Calculated properties

| Crystal | System | Theory | Remark | Result |
|---|---|---|---|---|
| (100) surface of Si0.5Ge0.5 with each dimer capped by OH at silicon and H at germanium, the groups alternating sides along the row | surface Si atom (bonded to 2 Si and Ge, and to O of the adsorbate; 2.8 Å below the adsorbate-free surface's top heavy atom) beside reacted O2 (inserted into a surface Si-Si bond), adsorbed at an areal density of 0.82/nm² | PBEsol ΔSCF on r2SCAN+rVV10 geometries | one random arrangement of the alloy; other products may be lower | Si 2p3/2 core-level binding energy (CLBE, from the surface's pre-adsorption vacuum level, aligned to one measured peak) 104.45 eV; Si 2p3/2 binding energy shift relative to the substrate peak 0.69 eV |
| bare NiSi(010), in the setting Pnma, whose b is the shortest axis | surface Si atom (bonded to 4 Ni and Si, and to F of the adsorbate; 0.1 Å above the adsorbate-free surface's top heavy atom) beside reacted BF3 (split into BF2 (on Si) and F (on Si)), coverage 0.89 per nm² | PBEsol ΔSCF on r2SCAN+rVV10 geometries | its lab check passed, but had no case like this; the thin slab distorts; the surface is metastable, as it has a lower form; other products may be lower | Si 2p3/2 binding energy (referenced to the Fermi level, calibrated to one measured line) 100.17 eV; Si 2p3/2 binding energy shift relative to the substrate peak 0.41 eV |
| bare CoSi2(111) slab whose topmost trilayer is Si–Co–Si | surface Si atom (bonded to H, 3 Co and 2 Si, and to Al of the adsorbate; level with the adsorbate-free surface's top heavy atom) beside reacted AlH3(NMe3) (split into C3H11AlN (on Co and Si) and H (on Co)), adsorbed at an areal density of 0.91/nm² | RPBE ΔSCF on r2SCAN+rVV10 geometries | its lab check passed, but had no case like this; other products may be lower | Si 2p3/2 binding energy (referenced to the Fermi level, calibrated to one measured line) 99.44 eV; Si 2p3/2 binding energy shift relative to the substrate peak -0.05 eV |
| bare Si(100), with buckled dimers (p(2×2)) | surface Si atom (bonded to H and 3 Si; 0.2 Å below the adsorbate-free surface's top heavy atom) beside reacted HBr (split into Br (on Si) and H (on Si)), coverage 0.85 per nm² | HSE06 ΔSCF on r2SCAN+rVV10 geometries | its lab check passed, but had no case like this; other products may be lower | Si 2p3/2 core-level binding energy (CLBE, from the surface's pre-adsorption vacuum level, aligned to one measured peak) 104.65 eV; Si 2p3/2 binding energy shift relative to the substrate peak 0.36 eV |
| TiSi2(001) (Strukturbericht C54, clean surface) | surface Si atom (bonded to 3 Si and 4 Ti, and to Al of the adsorbate; 0.6 Å below the adsorbate-free surface's top heavy atom) beside intact adsorbed AlMe3, adsorbed at an areal density of 0.64/nm² | PBEsol ΔSCF on r2SCAN+rVV10 geometries | its lab check passed, but had no case like this; the thin slab distorts; the surface is metastable, as it has a lower form; a bond of the surface opens | Si 2p3/2 binding energy (referenced to the Fermi level, calibrated to one measured line) 99.17 eV; Si 2p3/2 binding energy shift relative to the substrate peak 0.02 eV |
| dried amorphous SiO2, with strained, exposed Si and 1.4 free OH per nm² | surface Si atom (bonded to 4 O, and to O of the adsorbate; 1.5 Å below the adsorbate-free surface's top heavy atom) beside intact adsorbed MeSO3H, coverage 0.69 per nm² | r2SCAN ΔSCF on r2SCAN+rVV10 geometries | its lab check passed, but had no case like this; one small patch, and a learned potential made the glass; the surface is metastable, as it has a lower form; at best metastable, as a reacted form is lower | Si 2p3/2 core-level binding energy (CLBE, from the surface's pre-adsorption vacuum level, aligned to one measured peak) 109.52 eV; Si 2p3/2 binding energy shift relative to the substrate peak 0.71 eV; Si 2p3/2 initial-state shift vs. the substrate line 0.91 eV; final-state (screening) contribution to the Si 2p3/2 binding energy shift from the substrate line -0.20 eV |
| β-Si3N4(0001) surface with 6.0 NH2 and 6.0 NH groups per nm² | surface Si atom (bonded to 3 N, and to O of the adsorbate; 1.4 Å below the adsorbate-free surface's top heavy atom) beside reacted butanal (turned into C4H10NO (with NH2 from the slab, on Si)), adsorbed at an areal density of 0.67/nm² | PBEsol ΔSCF on r2SCAN+rVV10 geometries | its lab check passed, but had no case like this; other products may be lower | Si 2p3/2 core-level binding energy (CLBE, from the surface's pre-adsorption vacuum level, aligned to one measured peak) 104.94 eV; Si 2p3/2 binding energy shift relative to the substrate peak 0.39 eV |
| Si-face 4H-SiC(0001) with 1 ML of H in on-top sites | surface Si atom (bonded to 3 C, and to O of the adsorbate; level with the adsorbate-free surface's top heavy atom; one of 2 alike) beside reacted O3 (split into OH (with H from the slab, on Si) and HO2 (with H from the slab, on Si)), adsorbed at an areal density of 1.02/nm² | PBEsol ΔSCF on r2SCAN+rVV10 geometries | other products may be lower | Si 2p3/2 core-level binding energy (CLBE, from the surface's pre-adsorption vacuum level, aligned to one measured peak) 105.83 eV; Si 2p3/2 binding energy shift relative to the substrate peak 0.25 eV |
| fluorinated α-Al2O3(0001), with 15.3 bridging F per nm² | Si atom (in SiH2; bonded to 2 H, and to F and Al of the surface) of reacted SiH2 (turned into FH2Si (with F from the slab, on Al)), coverage 0.73 per nm² | PBEsol ΔSCF on r2SCAN+rVV10 geometries | its lab check passed, but had no case like this; other products may be lower | Si 2p3/2 core-level binding energy (CLBE, from the surface's pre-adsorption vacuum level, aligned to one measured peak) 106.53 eV |
| Mo(110)-(2×1) with 0.5 ML of O in threefold hollow sites | Si atom (bonded to 4 F, and to O of the surface) of intact adsorbed SiF4, adsorbed at an areal density of 0.89/nm² | RPBE ΔSCF on r2SCAN+rVV10 geometries | its lab check passed, but had no case like this; partly dissociated, with a bond stretched by over 18%; at best metastable, as a reacted form is lower | Si 2p3/2 binding energy (referenced to the Fermi level, calibrated to one measured line) 103.24 eV |